rhombohedral lanthanum aluminate by r2SCAN → hole eff. mass (directional harmonic avg.) 1.630 m_0
orthorhombic AuAgSn₈ intermetallic [C222, no. 21], -1.5% biaxial strain in the (001) plane by PBEsol → volume 24.6 Å³/atom